With PET-MAD-S 1.6 (machine-learned potential), we obtain for La8As4Sb3P [I4/mmm] a speed of sound (shear waves, polycrystal) of 2.532 km/s and a ΘD (elastic) of 265.1 K. With SevenNet-l3i5 (machine-learned potential), we obtain for Ti2MoNi [P4/mmm] an E_form of -0.37 eV atom⁻¹. Calculations on Br substituting for Sb in zinc-blende aluminum antimonide (substituted fraction x = 1/16) with mBEEF (remark: doubtful: it includes the strain energy of another functional's geometry) yield a substitution energy of 2.33 eV. With r2SCAN, we obtain for Co5NiAl6 [P2/m] an a of 6.346 Å, a unit cell dimension b of 2.825 Å and a lattice parameter c of 8.015 Å. Calculations on MgCu2SiTe2S2 [Pmn21] with PBEsol yield an E_form of -0.45 eV atom⁻¹. Calculations on Mn substituting for Mo (site 1 of 2) in Ta4NbMo2C7 [Cm] (1 in 6) with r2SCAN yield a density of electronic states g(E) within roughly 0.4 eV on either side of the Fermi level of 0.362 states/eV per atom, a spin polarization near EF of 2.78 %, a net spin magnetic moment per cell of 3.804 μ_B and a highest spin magnetic moment among all atomic sites of 3.346 μ_B. With r2SCAN, we obtain for a neutral Ag vacancy (site 4 of 6) in Ag15In4Sb [P4/mmm] (pure-element reservoirs, 40-atom supercell) a ΔEf of 0.66 eV. With LDA, we obtain for a nanosheet of VSe5 [Cmcm] (1L) (remark: doubtful: the k-mesh, or the interpolation on it, may be too coarse) a density of electronic states g(E) within roughly 0.2 eV on either side of the Fermi level of 0.318 states/eV per atom. Calculations on a neutral Zr vacancy in Tl2ZrS3 [P21/m] (pure-element reservoirs, 24-atom supercell) with r2SCAN+rVV10 yield a ΔEf of 8.12 eV. With r2SCAN, we obtain for the (11-20) surface of MgZr3 [R-3m] (12.7 Å slab) a calculated bandgap energy of 0.00 eV. Calculations on Ta substituting for Nb in Nb2Mn3Ge [R-3m] (12.5% Ta) with PBEsol+DMFT yield a largest long-lived d-shell local moment in the paramagnetic state of 1.100 μ_B and a largest equal-time local magnetic moment of any d shell of 2.247 μ_B. Calculations on the (1 0 0) surface of Ti3InN [C2/m] (17.7 Å slab) with r2SCAN yield a mean nearest-neighbor separation of 2.216 Å, a film thickness measured between the outermost atomic centers of 15.86 Å and a minimum atomic pair distance r_min of 1.987 Å.